LAK on r²SCAN geometries gives a Ga atom (bonded to 4 O; 3.77 Å from the defect) at an O vacancy (charge +2; the missing O was bonded to 3 Ga; nearest metals Ga at 1.9 Å, Ga at 1.9 Å, Ga at 2.1 Å, Ga at 3.2 Å and Zn at 3.5 Å) in amorphous Ga-Zn oxide (Ga:Zn = 2:1) (remark: such values missed their lab check; a learned potential made the glass; includes a lasting rearrangement of the glass) a C_Q (e²qQ/h) of ⁷¹Ga of -10.8 MHz.
r²SCAN on r²SCAN+rVV10 geometries gives one CO molecule in vitreous TiSi2O6 (at one cell's bottleneck, in a ring of 2 Ti, 4 Si and 6 O atoms, centred 1.91 Å from the nearest atom of the undisturbed glass, closest contact O to O 2.55 Å) (remark: not checked against measurements; a learned potential made the glass) a permeation barrier (highest point on the lowest-barrier path through the glass, relative to the free gas) of 1.21 eV.
r²SCAN+rVV10//rev-vdW-DF2 predicts that the CHNH* → HCN* + H* step on the (001) face of Al/Cu-terminated η2-CuAl, indexed with b < c < a (remark: not checked against measurements) has a reaction energy for separately adsorbed reactants and products of 0.89 eV.
r²SCAN + one-dimensional multiphonon theory with HSE06 coupling gives Al-site Co in rhombohedral perovskite lanthanum aluminum oxide (net spin moment: 1 μB for charge +1, 0 μB for charge 0) (remark: other routes probably dominate; such values missed their lab check badly, and real capture can be far faster) a direct MPE hole capture cross section at room temperature (initial charge 0) of 2.1e-17 cm².
rev-vdW-DF2 predicts that the band of the O-H stretch of weakly hydrogen-bonded OH bonded to Hf (2 modes per cell) at the reacting site after the step Mo(CO)6 → Mo(CO)5* + CO on hydroxylated monoclinic HfO2(-111) with terminal and bridging OH densities of 2.3 and 2.3 nm⁻² respectively (computational cell 1.3 nm² in area) (remark: not checked against measurements; the product may have lower forms) has an infrared band strength per cell for out-of-plane polarisation of 16 km/mol.
ωB97M-V/C-PCM//B3LYP-D4 predicts that B-O bond cleavage in B(OH)2-OSi(OH)3 (a borosilicate glass cluster model) by F⁻ in aqueous solution (2 additional explicit water molecules, 1 M etchant, associative mechanism) (remark: this method missed its lab check) has a complexation free energy at 25 °C (reactant complex minus separated reactants) of -13.6 kJ/mol, a ΔG_TS1 relative to the sum of the isolated reactants (B–F bond making, T = 25 °C) of 15.7 kJ/mol, a ΔG(INT) vs. separated reactants (adduct, 25 °C) of -19.7 kJ/mol, a free energy of the second transition state (B–O bond breaking) relative to the isolated reactants at 25 °C of 57.8 kJ/mol and a Gibbs free energy change from the separated reactants to the product complex at 25 °C of -14.4 kJ/mol.
rev-vdW-DF2 with HSE06 band edges gives Zn-site Ni in ordered Mg0.25Zn0.75Se (space group #215) (ordered structure, atoms exchanged with the bulk elements) (remark: not checked against measurements) a formation energy (E_F = E_g/2) of 1.88 eV and a preferred defect charge q with the electron chemical potential at mid-gap of 0.00 e.
HSE06 gives a Si dangling bond with three N back-bonds plus an added O atom near the interface between Si3N4 and the polar faces of Al0.25Ga0.75N (1.0 Å inside the a-Si3N4 layer, measured from interface 2 with the N-face (000-1) of Al0.25Ga0.75N) (remark: one site in one model; a lower structure may be missing; the passivant also bonds to other atoms; its rebonding leaves an atom further out short of a bond; this method missed its lab check) an ε(+1/-1) − E_VBM, Al0.25Ga0.75N of 2.08 eV.